Computed values

TiTa2Nb2C4 (Cm) / PBEsol / density of states within about 0.4 eV of the Fermi energy: 0.420 states/eV per atom / mixing energy relative to TiNb4C4 and TiTa4C4 in the I4/m structure: -2.113 meV/atom
Be2BO3F (R-3c) / GW (G0W0 from r2SCAN) / computed widest DOS gap near the Fermi level E_F: 9.230 eV / computed occupied-unoccupied gap: 9.230 eV
CoGa2(010) surface (Cmcm), 12.6 Å thick film / r2SCAN / avg. NN distance r_NN: 2.432 Å / slab thickness d between the centres of the outermost atoms: 11.26 Å / minimum nearest-neighbour distance: 2.314 Å
La3RhAl3Ge2 (P31m), neutral La vacancy (V_La), 27-atom simulation cell, with respect to the elemental phases / r2SCAN / formation energy E_f: 3.40 eV
HfTi2CrC4 (C2/m) / SevenNet-l3i5 (machine-learned potential) / formation energy from the elements: -0.60 eV per atom
Au4Si, (110) slab, approx. thickness 8 Å, Cu instead of the outermost Au / HISS+SOC / computed minimum direct band gap: 0.357 eV
HfZrSn (Pnma) / r2SCAN / formation energy from the elements: -0.45 eV per atom
Zn2TaN3 (Cmc21), (100) surface, 4.9 Å film / SCAN+rVV10 (remark: doubtful: it includes the strain energy of another functional's geometry) / surface energy γ: 1.33 J/m2
Zr5Te6 (P-3m1) / MS1 / density of states within about 0.4 eV of the Fermi energy: 0.566 states/eV per atom
TiSn3S6Se2 (R-3m) / PBEsol+DMFT / largest long-lived d-shell local moment in the paramagnetic state: 0.053 Bohr magnetons / max. instantaneous d moment: 1.394 Bohr magnetons
HfTiS4 (Imma) / LDA / volume per atom: 19.5 Å3/atom
Y3AlN(110) surface (Cmcm), 13.6 Å thick film / LDA / density of states within about 0.4 eV of the Fermi energy: 0.822 states/eV per atom
IrAl3 (Cmcm), (010) surface, 9.5 Å film / PET-MAD-S 1.6 (machine-learned potential) / surface energy γ: 1.53 J/m2
YCu4Ga (Cmmm) / BLYP / density of states within about 0.4 eV of the Fermi energy: 0.470 states/eV per atom
KTcO3 (P21/m) / BEEF-vdW / average electron effective mass: 1.89 m_0
HfZr2S2Te3Se (Cm) / MACE-MPA-0 (machine-learned potential) (remark: doubtful: it includes the strain energy of another functional's geometry) / mixing energy relative to HfZr2S2Se4 and HfZr2S2Te4 in the Cm structure: -0.026 meV/atom